The (001) surface plane of B1 magnesium monosulfide (15.5 Å thin film) was studied in r²SCAN, where its mean distance to the nearest neighbour equals 2.564 Å, its distance between the film's outermost nuclei equals 13.14 Å and its shortest distance between two atoms equals 2.500 Å. A two-dimensional crystal of monoclinic As4P3Br3 (Cm) (2-layer-thick film) was studied in PBE+D3(BJ), where its mean distance to the nearest neighbour equals 2.498 Å, its height between the outermost atoms equals 10.11 Å and its mean spacing of the layers equals 5.740 Å. Within GGA-PBEsol, the (100) surface plane of orthorhombic copper diselenide (Pnnm) (12.4 Å thin film) is found to have a mean distance to the nearest neighbour of 2.386 Å, a distance between the film's outermost nuclei of 11.81 Å and a shortest distance between two atoms of 2.355 Å. The (0001) surface plane of trigonal Ru9Nb2Ta (P-3m1) (20.0 Å thin film) was studied in GGA-PBEsol, where its mean distance to the nearest neighbour equals 2.666 Å, its distance between the film's outermost nuclei equals 17.66 Å and its shortest distance between two atoms equals 2.594 Å. Within r²SCAN, the (11-20) surface plane of hexagonal tungstia (P6/mmm) (12.4 Å thin film) is found to have a mean distance to the nearest neighbour of 1.895 Å, a distance between the film's outermost nuclei of 10.60 Å and a shortest distance between two atoms of 1.844 Å. Within GGA-PBE, the (11-20) surface plane of hexagonal cadmium(II) telluride (11.7 Å thin film) is found to have a mean distance to the nearest neighbour of 2.812 Å, a distance between the film's outermost nuclei of 9.683 Å and a shortest distance between two atoms of 2.773 Å. The (010) surface of CrMnAs2 (Pmc21) (18.2 Å film) was studied in GGA-PBEsol, where its mean distance to the nearest neighbour equals 2.351 Å, its distance between the film's outermost nuclei equals 17.22 Å and its shortest distance between two atoms equals 2.309 Å. Within GGA-PBEsol, the (11-20) surface of CoPdNi (P3m1) (6.5 Å film) is found to have a mean distance to the nearest neighbour of 2.395 Å, a distance between the film's outermost nuclei of 5.410 Å and a shortest distance between two atoms of 2.315 Å. Within GGA-PBE, a (001) slab of NiPtCo (film thickness ca. 13 Å, {0001} surface in the underlying hexagonal setting, Al substitution at the outermost Pt positions) is found to have a mean distance to the nearest neighbour of 2.528 Å, a height between the outermost atoms of 10.57 Å and a distance from a replaced site to the nearest atom of the rest of the film of 2.574 Å. The (010) surface plane of orthorhombic GeSiO4 (Cmmm) (12.2 Å thin film) was studied in GGA-PBEsol, where its mean distance to the nearest neighbour equals 1.796 Å, its distance between the film's outermost nuclei equals 11.62 Å and its shortest distance between two atoms equals 1.698 Å. The (001) surface of AlSc2N3 (I4/mmm) (19.6 Å film) was studied in r²SCAN, where its mean distance to the nearest neighbour equals 2.070 Å, its distance between the film's outermost nuclei equals 17.16 Å and its shortest distance between two atoms equals 2.019 Å. Within GGA-PBE, the (010) surface plane of monoclinic Pt3Co2Fe (C2/m) (7.6 Å thin film) is found to have a mean distance to the nearest neighbour of 2.562 Å, a distance between the film's outermost nuclei of 5.700 Å and a shortest distance between two atoms of 2.519 Å. Within GGA-PBEsol, the (010) surface plane of orthorhombic ZnMg4O5 (Immm) (8.4 Å thin film) is found to have a mean distance to the nearest neighbour of 2.096 Å, a distance between the film's outermost nuclei of 6.462 Å and a shortest distance between two atoms of 2.075 Å. The (110) surface plane of cubic cadmium(II) selenide (Fm-3m) (6.0 Å thin film) was studied in GGA-PBEsol, where its mean distance to the nearest neighbour equals 2.763 Å, its distance between the film's outermost nuclei equals 3.946 Å and its shortest distance between two atoms equals 2.724 Å. Within GGA-PBEsol, the (100) surface plane of monoclinic zirconium titanate (C2/m) (10.1 Å thin film) is found to have a mean distance to the nearest neighbour of 1.961 Å, a distance between the film's outermost nuclei of 8.996 Å and a shortest distance between two atoms of 1.899 Å. The (101) surface plane of tetragonal AgTi2 (I4/mmm) (11.4 Å thin film) was studied in GGA-PBE, where its mean distance to the nearest neighbour equals 2.782 Å, its distance between the film's outermost nuclei equals 10.07 Å and its shortest distance between two atoms equals 2.656 Å. A two-dimensional crystal of Ru2CrO6 was studied in GGA-PBE, where its mean distance to the nearest neighbour equals 1.939 Å, its height between the outermost atoms equals 2.013 Å, its lattice constant a equals 5.117 Å and its mean distance from Ru to its 6 nearest neighbours equals 2.013 Å. Within GGA-PBEsol, the (001) surface plane of monoclinic Al2NiCo (P21) (9.1 Å thin film) is found to have a mean distance to the nearest neighbour of 2.362 Å, a distance between the film's outermost nuclei of 8.317 Å and a shortest distance between two atoms of 2.328 Å. Within r²SCAN, the (100) surface of Ti2Cu (I4/mmm) (7.2 Å film) is found to have a mean distance to the nearest neighbour of 2.660 Å, a distance between the film's outermost nuclei of 5.769 Å and a shortest distance between two atoms of 2.608 Å. The (11-20) surface plane of rhombohedral CdPb3S4 (R-3m) (10.2 Å thin film) was studied in GGA-PBEsol, where its mean distance to the nearest neighbour equals 2.658 Å, its distance between the film's outermost nuclei equals 8.495 Å and its shortest distance between two atoms equals 2.429 Å. Within GGA-PBEsol, a (0001) slab of yttrium sesquioxide (around 10 angstroms thick, outermost yttrium swapped out for gallium) is found to have a mean distance to the nearest neighbour of 2.066 Å, a height between the outermost atoms of 7.346 Å and a distance from a replaced site to the nearest atom of the rest of the film of 1.793 Å. The (101) surface plane of tetragonal copper monoxide (P42/mmc) (5.1 Å thin film) was studied in GGA-PBE, where its mean distance to the nearest neighbour equals 1.862 Å, its distance between the film's outermost nuclei equals 3.575 Å and its shortest distance between two atoms equals 1.835 Å. Within GGA-PBE, the (10-10) surface plane of trigonal Cu2AgNi (P-3m1) (9.2 Å thin film) is found to have a mean distance to the nearest neighbour of 2.515 Å, a distance between the film's outermost nuclei of 7.676 Å and a shortest distance between two atoms of 2.446 Å. Within r²SCAN, the (11-20) surface of CdSiCTe (R3m) (3.9 Å film) is found to have a mean distance to the nearest neighbour of 2.034 Å, a distance between the film's outermost nuclei of 2.156 Å and a shortest distance between two atoms of 1.726 Å.